{"compound": "Co1 Si2", "space_group": "Fm-3m", "system": "H bound to the Si vacancy", "method": "r2SCAN", "remark": "not checked against measurements", "log₁₀ cv for 50% H trapping at 100 °C (cv in vacancies per host atom)": -13.5, "log₁₀ cv for 50% H trapping at 400 °C (cv in vacancies per host atom)": -7.7, "log₁₀ cv for 50% H trapping at 800 °C (cv in vacancies per host atom)": -4.9}